First-principles data

HSE06 gives the (10-10) facet of hexagonal Mg₂MnNi₃ in P6₃/mmc (t_film = 8.4 Å) a theoretical energy band gap of 0.0 eV.